Rh2SrGeSi (space group P4/nmm) was studied in r2SCAN, where its R at λ = 450 nm equals 46 %, its R at λ = 550 nm equals 49 %, its R at λ = 633 nm equals 61 % and its R at λ = 650 nm equals 63 %.

UB2C (space group R-3m) was studied in r2SCAN, where its R at λ = 450 nm equals 42 %, its R at λ = 550 nm equals 44 %, its R at λ = 633 nm equals 48 % and its R at λ = 650 nm equals 49 %.